Within r2SCAN, (111) cleavage through a layer of substitutional Be on Cu sites in Cu (Fm-3m, cubic) (Γ_Be = 4.52 nm⁻² (1 per 4 primitive 2D cells), cell charge q = 0, cleaved between atomic planes spaced by 2.06 Å) (remark: not checked against measurements) is found to have a relaxed W_sep (total for the two surfaces) of 3.22 J m-2.
Within PBEsol, (0001) cleavage through a layer of substitutional Ni on Co sites in Co (P63/mmc, hexagonal) (Γ_Ni = 4.78 nm⁻² (1 per 4 primitive 2D cells), cell charge q = 0, cleaved between atomic planes spaced by 1.98 Å) (remark: not checked against measurements) is found to have a relaxed W_sep (total for the two surfaces) of 5.01 J m-2.
(111) cleavage through a layer of substitutional Cr on Al sites in Al (Fm-3m, cubic) (Γ_Cr = 3.63 nm⁻² (1 per 4 primitive 2D cells), cell charge q = 0, cleaved between atomic planes spaced by 2.30 Å) was studied in RPBE on rescaled r2SCAN geometries (remark: not checked against measurements), where its relaxed W_sep (total for the two surfaces) equals 1.643 J m-2.
Cleavage through a sheet of interstitial H in the (0001) plane of Ru (P63/mmc) (31.58 H per nm² or 2 per primitive cell of the plane, neutral cell, cut between atomic planes 2.13 Å apart) was studied in PBEsol on rescaled r2SCAN geometries (remark: not checked against measurements), where its relaxed W_sep (total for the two surfaces) equals 1.369 J m-2.